According to r2SCAN+D4, cadmium telluromolybdate (P-42_1m, #113) has a net magnetic moment μ of 0.00 Bohr magnetons per atom.